{"formula": "Mo2FeMgO8", "sg": "C2/m, No. 12", "xc": "r²SCAN+U", "ΔH_f [eV/atom]": -2.12}